At the HSE06 on r2SCAN+rVV10 geometries level, antipolar o-ZrO2 (Pbca) with 6.25% Er cation substitution compensated by 1.56% vacancies on the O sublattice (epitaxially strained to the (111) plane of the polar phase at 0% biaxial strain, in its own lowest-energy orientation, single Zr30Er2O63 SQS) (remark: not checked against measurements) shows an energy relative to the polar Pca21 film of -3.0 meV per formula unit.
According to harmonic transition-state theory on optB88-vdW//rev-vdW-DF2, the reaction RhH(CO)4* → RhH(CO)3* + CO* on Rh(111) precovered with 7.9 CO per nm² (1.01 nm² cell) (remark: the same calculation in rev-vdW-DF2 missed its lab check on clean surfaces' barriers; a bond is so stretched that an adsorbate may be little more than its pieces; a ligand is bound by another atom than usual; a pose with a barely broken bond is lower; an adsorbed state may be short-lived; the saddle has no imaginary mode on a rigid slab; may be too fast, as any rise to the separated fragments isn't counted) has a log10 of the forward rate constant in s⁻¹ (200 °C) of 13.0, a log10 of the forward rate constant in s⁻¹ (300 °C) of 13.1 and a log10 of the forward rate constant in s⁻¹ (400 °C) of 13.1.
According to optB88-vdW//rev-vdW-DF2, the reaction 1/2 [Cu(Me-amd)]2(g) + 1/2 CH3CH2OH(g) → Cu(s) + HMe-amd(g) + 1/2 CH3CHO(g) (HMe-amd: N,N'-dimethylacetamidine, Me-amd: N,N'-dimethylacetamidinate) (remark: this method missed its lab check, putting depositions too far uphill) has an electronic reaction energy of -0.21 eV, a reaction free energy with each gas at 1 bar (200 °C) of -0.72 eV, a reaction free energy with each gas at 1 bar (300 °C) of -0.82 eV and a reaction free energy with each gas at 1 bar (400 °C) of -0.92 eV.
At the DD-r2SCAN level, N on O's site in HfZrO4 (Pc) (on the O site with 2 Hf + 2 Zr neighbours at a mean 2.19 Å, net spin 0 μB at charge +5 and 1 μB at charge +4, in a metastable form at charge +5) (remark: it has rearranged away from the named sites; a lower electronic state was found; one charge is never the lowest (negative U); an unsure charge correction; a lower structure may be missing; the host also self-traps holes; such barriers missed their lab check, and real ones can be far lower) shows a classical capture barrier from the configuration-coordinate curves (hole capture at charge +4) of 0.14 eV and a Marcus capture barrier (hole capture at charge +4) of 0.14 eV.
According to HSE06 ΔSCF on r2SCAN+rVV10 geometries, an F atom (in C4F5; bonded to C, and to Mg of the surface; one of 2 alike) of reacted hexafluorobutadiene (split into C4F5 (on Mg and O) and F (on Mg)) on clean MgO(100) (0.71 nm⁻² coverage) (remark: not checked against measurements; other products may be lower) has a core-level F 1s binding-energy shift (relative to F bonded to C in gaseous C4F6, F-C 1.35 Å) of -2.39 eV.
At the harmonic transition-state theory on optB88-vdW//rev-vdW-DF2 level, the dissociation of adsorbed SiH3N(CH3)2 into adsorbed SiH2N(CH3)2 and H on the F-covered, Si-terminated TaSi2(10-12) surface (15.7 F nm⁻²) (A = 1.53 nm²) (remark: the same calculation in rev-vdW-DF2 missed its lab check on clean surfaces' barriers; the layer has a lower arrangement that the search missed; the barrier may be too high, as the path starts above the reactants' lowest state; the surface itself rearranges; counts from the reactant's rearranged layer; the top may be too high, as its layer is in a higher form than the reactant's; the search may have missed a lower arrangement of the layer; may include a further rebuilding of the surface; any barrier to entering the layer is left out; may be too fast, as any rise to the separated fragments isn't counted) shows a log10 of the reaction probability per collision from the gas (300 °C, if the layer doesn't block it) of -5.3.
At the PBEsol level, Mg 3-mer on monolayer hexagonal BN (without surface reaction) (remark: the same calculation in r2SCAN+rVV10 missed its lab check) shows an energy of the heaped or upright form less the flat-lying form of 0.08 eV.
According to r2SCAN, Al substituting for Si close to the interface of SiO2 with the polar 4H-SiC surfaces (1.4 Å into the 4H-SiC from interface 2, the C face, (000-1), of 4H-SiC against SiO2, at a site bonded to 4 C, Fermi level at the VBM of 4H-SiC, against fcc Al and Si) (remark: one site in one model; includes a wider rearrangement of the stack; not checked against measurements) has a formation energy (charge +1) of 2.87 eV.
At the r2SCAN ΔSCF on r2SCAN+rVV10 geometries level, a C atom (bonded to 3 H and C; one of 3 alike) of intact adsorbed GaEt3 on TaN(100) (cubic, clean, distorted) (0.65 nm⁻² coverage) (remark: its lab check passed, but had no case like this; the thin slab distorts; the surface is metastable, as it has a lower form; the slab is probably too thin, so it may be 0.4 eV off) shows a core-level C 1s binding energy (from the Fermi level, calibrated to one measured line) of 285.50 eV.
According to HSE06, N_O in the TiN(001)–m-HfO2(010)–TiN(001) capacitor stack with 7.5 surplus O per nm² (interface #1, 4.5 Å from the electrode's outermost atomic layer, in the monoclinic phase of HfO2, CN = 3 (Hf), 9.4×10¹³/cm²) (remark: one site in one model; far spins add noise; not checked against measurements) has a formation energy at the electrode's Fermi level (against N2 molecules and O2 molecules) of 4.06 eV.
According to HSE06 on r2SCAN geometries, Ni_Ga at the Ga core of the 30° Shockley partial dislocation in gallium(III) arsenide (GaAs) (F-43m) (Burgers vector 1/6⟨112⟩, line along ⟨110⟩, glide plane (111), core structure: glide set, with its core atoms paired along the line, one defect per 16.0 Å of line) (remark: the same calculation in r2SCAN missed its lab check in Si) has a binding energy to the dislocation (positive if they attract, Fermi level 0.42 eV above the valence band) of 0.64 eV and a binding energy to the dislocation (positive if they attract, Fermi level 1.27 eV above the valence band) of 0.02 eV.
At the HSE06 level, near-interface O vacancy in SiO2/GaN(1-100) (layer: amorphous SiO2, distance from interface 1: 4.5 Å, bonded atoms: 2 Si) (remark: one site in one model; shallow levels aren't counted) shows a stable charge with the Fermi level at the VBM of GaN of 2 e and a stable charge with the Fermi level at the CBM of GaN of 0.00 e.
At the PBEsol level, the band of the symmetric Ge-H stretch of GeH3 bonded to Si (2 modes per cell) at the reacting site after the step Ge2H6(g) → GeH3* + GeH3* (at two neighbouring top atoms (bare Si and bare Si)) on H/Si(111) (H-capped everywhere but the reacting site) (simulation cell of 1.2 nm²) (remark: not checked against measurements; the product may have lower forms) shows an infrared intensity (per cell, field normal to the surface) of 45 km/mol.
According to ωB97X-D3(BJ), the reactant complex of the gas-phase ligand exchange ScBr3 + SiCl(CH3)3 → ScBr2Cl + SiBr(CH3)3 (singlet) has a Sc-Br distance (bond that the reaction breaks) of 2.44 Å, a Sc-Br Mayer bond order (bond that the reaction breaks) of 0.98, a Si-Cl distance (bond that the reaction breaks) of 2.17 Å, a Si-Cl Mayer bond order (bond that the reaction breaks) of 0.78, a Sc-Cl distance (bond that the reaction forms) of 2.53 Å and a Sc-Cl Mayer bond order (bond that the reaction forms) of 0.47.
At the r2SCAN+rVV10 level, a wurtzite Al0.67Sc0.33N(0001) capacitor with short-circuited Pt(111) electrodes (8 cation planes, zigzag-chain alloy, strained fcc platinum electrodes, atomically sharp interfaces, single domain, Mo interlayer substituting the first metal plane of the top electrode, polarization pointing toward the top electrode) (remark: not checked against measurements; an electrode reconstructed) shows an out-of-plane zero-field polarization of the structure in the film's middle (counted from the layered hexagonal structure) of 104.5 μC/cm², an electric displacement field in the film's middle of 103.6 μC/cm² and an out-of-plane strain in the film's middle (relative to the bulk at the same in-plane lattice) of -0.2 %.
At the r2SCAN+rVV10 level, a gain peak (mostly the C-H stretch of CH3 bonded to N) in the infrared difference spectrum (after less before, reacting groups only, field normal to the surface, 20 cm-1 line width) of the step Ti(NMe2)4 → Ti(NMe2)3* + NMe2* on pristine Ir(111) (simulation cell of 1.0 nm²) (remark: not checked against measurements; the product may have lower forms) shows an infrared intensity gained (per cell, as that of one line of the same height) of 67 km/mol.
At the r2SCAN level, a substitutional Au impurity at the Ce site in ceria (cerium(IV) oxide) shows a distance from the Au atom to its nearest neighbour, O (charge -1) of 1.97 Å, a displacement of the Au atom from the lattice site (charge -1) of 1.13 Å, a distance from the Au atom to its nearest neighbour, O (charge -2) of 2.01 Å and a displacement of the Au atom from the lattice site (charge -2) of 1.11 Å.
According to r2SCAN+rVV10//rev-vdW-DF2, the reaction Pt(MeCp)* → Pt(cyclo[C(CH2)CHCHCHCH])* + H* on Pt(111) (remark: this method puts whole depositions too far uphill; an adsorbate's ring lies on the surface, and has nearly left its metal) has a reaction energy (each species adsorbed separately) of -0.35 eV.
According to harmonic transition-state theory on RPBE//rev-vdW-DF2, the step CH3N(CH2)CH2* → CH2NCH2* + CH3* on the (001) surface of η2-CuAl (b < c < a) with Al/Cu termination (remark: a stray imaginary mode, so a lower structure may lie near) has a log10 of the forward rate constant in s⁻¹ (200 °C) of -3.3, a log10 of the forward rate constant in s⁻¹ (300 °C) of -0.2, a log10 of the forward rate constant in s⁻¹ (400 °C) of 2.1 and a log10 of the backward rate constant in s⁻¹ (300 °C, per site at unit coverages) of -6.6.
According to r2SCAN+rVV10, Pt_4 on OH-covered monoclinic HfO2(-111) (terminal OH: 2.3 nm⁻², bridging OH: 2.3 nm⁻²) (most stable configuration found, no reaction with the surface) (remark: this method missed its lab check; rests on an intact structure that is metastable against reacting with the surface) has an energy to split into adsorbed clusters of 2 and 2 atoms of 3.00 eV.
According to G0W0@ωB97X-D3(BJ)//ωB97X-D3(BJ), gaseous 1-C4H8 (name: 1-butene) has a binding energy of occupied level 1 (counted from the highest, with levels of like energy grouped) of 9.9 eV, a binding energy of occupied level 2 (counted from the highest, with levels of like energy grouped) of 12.2 eV, a binding energy of occupied level 3 (counted from the highest, with levels of like energy grouped) of 12.7 eV, a binding energy of occupied level 4 (counted from the highest, with levels of like energy grouped) of 13.0 eV, a binding energy of occupied level 5 (counted from the highest, with levels of like energy grouped) of 13.9 eV and a binding energy of occupied level 6 (counted from the highest, with levels of like energy grouped) of 14.8 eV.
According to r2SCAN on HSE06 geometries, a defect pair of a substitutional Ti impurity at the Zr site and a substitutional Hf impurity at the Zr site in baddeleyite (zirconium oxide) (charge -1, spin 1/2, about C1 symmetry, nucleus: O with 2 Zr at 2.04 to 2.06 Å and 1 Ti at 2.06 Å, 2.06 Å from the atom with the most spin) (remark: in a test radical the isotropic part was over 25% off the all-electron value) has an isotropic ¹⁷O hyperfine coupling a of 2.79 MHz and an axial ¹⁷O hyperfine coupling b (A∥ = a + 2b) of -1.19 MHz.
At the PBEsol on r2SCAN geometries level, an excess Sn atom in non-crystalline Ru80P20 (geometry-optimized from the largest cavities, site average) (remark: the same calculation in r2SCAN missed its lab check; a learned potential made the glass; single hops understate the barrier to diffusion) shows a barrier of the easiest single hop of 1.89 eV.
At the PBEsol + non-self-consistent spin-orbit coupling on rescaled r2SCAN geometries level, a free-standing 1.25 nm thick (0001) film of Pd2Si (P-62m) (7 atomic layers, both faces Pd/Si-terminated and cut 1.75 Å above the next Pd/Si layer, 300 K, current along [11-20]) (remark: not checked against measurements) shows a ballistic conductance per width of 4.06 G₀/nm, a ballistic conductance per cross-sectional area of 0.254 ×10¹⁵ S/m², a ratio to the bulk's ballistic conductance per area of 0.727 and a ratio to the bulk's conductivity (at the same constant relaxation time) of 0.864.
At the r2SCAN level, a Ga atom (neighbours O at 1.81, 1.84 and 1.92 Å; H at 1.57 Å; nearest metal Zn at 3.03 Å; 1.57 Å from the defect) at an O vacancy with one H 2.4 Å away (charge 0; as H on metal; the missing O was bonded to 1 In and 2 Ga; the metals nearest to the vacant site are In at 1.8 Å, In at 2.4 Å, Ga at 2.6 Å, Zn at 3.0 Å and Ga at 3.5 Å) in amorphous In-Ga-Zn-O (In:Ga:Zn = 2:1:1) (remark: a learned potential made the glass; this form is never the stable one in HSE06) shows a net s spin on the atom (in its PAW sphere) of 0.002 electrons, a net p spin on the atom (in its PAW sphere) of 0.005 electrons and a net d spin on the atom (in its PAW sphere) of 0.002 electrons.
According to r2SCAN on HSE06 geometries, a defect pair of a substitutional Zr impurity at the Y site and a substitutional Hf impurity at the Y site in cubic yttrium(III) oxide (Ia-3) (charge +1, spin 1/2, on the Y site with 6 O at a mean 2.28 Å and the Y site with 6 O at a mean 2.28 Å, about C1 symmetry, nucleus: Zr with 6 O at 2.11 to 2.26 Å, part of the defect and with the most spin) (remark: hardly checked against measurements for such a metal; the orbital term is left out, and may be large; the isotropic part lacks core polarization; in a test radical the isotropic part was over 25% off the all-electron value) has an axial ⁹¹Zr hyperfine coupling b (A∥ = a + 2b) of -10.2 MHz.
At the r2SCAN+rVV10 level, a ferroelectric Pca2_1 Hf0.5Zr0.5O2(001) film sandwiched between Ti-terminated TiN(111) electrodes under short-circuit conditions (8 cation planes thick, ordered alloy, rock-salt TiN strained to fit the film, abrupt single-domain model, polarization counted from cubic fluorite, polarized from bottom to top, with one added O atom in the bottom electrode, one per 79 Å², neutral cell, planes counted from the interface that the polarization points away from) (remark: not checked against measurements; an electrode reconstructed; the defect may be spread over several sites; the film became distorted at an interface) shows a mean cation Bader charge in cation plane 1 of 2.27 e, a mean cation Bader charge in cation plane 2 of 2.67 e, a mean cation Bader charge in cation plane 3 of 2.67 e, a mean cation Bader charge in cation plane 4 of 2.67 e, a mean cation Bader charge in cation plane 5 of 2.67 e and a mean cation Bader charge in cation plane 6 of 2.64 e.
At the DD-r2SCAN level, a defect pair of a substitutional N impurity at the O site and a substitutional N impurity at the O site in alpha-quartz silicon dioxide (P3_221) (most stable geometry for each charge state) (remark: depends on the cell's size; not checked against measurements) shows a relaxation volume (charge +1, Fermi level at the valence band top) of -31.1 Å³ and a relaxation volume (charge +1, Fermi level at the conduction band bottom) of -10.5 Å³.
At the RPBE on rescaled r2SCAN geometries level, (001) cleavage through a layer of substitutional In on Si sites in moly disilicide (MoSi2) (I4/mmm) (C11b, In areal density 2.44 atoms/nm², i.e. 1 per 4 primitive cells of the cleavage plane, no net charge, cleavage between layers separated by 1.33 Å, symmetric Si termination) (remark: not checked against measurements; may be of another magnetic state) shows a change in the rigid work of separation per In atom (from the pure crystal's) of -1.68 eV, a peak traction (in rigid separation, estimated at r2SCAN's peak opening) of 27.0 GPa and a relative change in the peak traction (from the pure crystal's, estimated at r2SCAN's peak opening) of -16.3 %.
According to optB88-vdW//rev-vdW-DF2, surface Al(CH3)2Cl splitting into Al(CH3)Cl and CH3, all adsorbed, on Al/Co-terminated CoAl(110) precovered with 6.6 CO per nm² (A = 0.91 nm²) (remark: the same calculation in rev-vdW-DF2 missed its lab check on clean surfaces' barriers; the saddle has no imaginary mode on a rigid slab; the layer rearranges into a higher form than its reference, and a lower one may exist) has an activation barrier from the adsorbed reactant of 0.40 eV and an energy of the transition state relative to the gas-phase reactant of -0.76 eV.
According to HSE06, a defect pair of Mg on a lattice site and Ge on a lattice site in diamond (carbon) (spin-polarized, total moment 0 μB at charge state 0 and 1 μB at charge state -1) (remark: it has rearranged away from the named sites) has a mass-weighted displacement ΔQ between the charge states (0/-1) of 2.10 amu^½ Å and a largest displacement of an atom between the charge states (0/-1) of 0.37 Å.
At the HSE06 on r2SCAN geometries level, an O atom (neighbours Ga at 1.86 Å (which has 3 O), Zn at 1.93 Å (4 O), In at 2.07 Å (6 O); 3.41 Å from the defect) at an O vacancy holding one H (charge 0; as H on metal; the missing O was bonded to 1 In, 1 Ga and 1 Zn; nearest metals Ga at 1.9 Å, Zn at 1.9 Å, In at 2.5 Å, Ga at 2.6 Å and In at 2.9 Å) in amorphous-phase InGaZnO4 (remark: not checked against measurements; a learned potential made the glass; it may ionize in a larger cell; this form is never the stable one in HSE06) shows an isotropic ¹⁷O hyperfine coupling of -27.8 MHz, a principal ¹⁷O hyperfine value (smallest in size) of -14.6 MHz, a principal ¹⁷O hyperfine value (middle in size) of -15.2 MHz and a principal ¹⁷O hyperfine value (largest in size) of -53.6 MHz.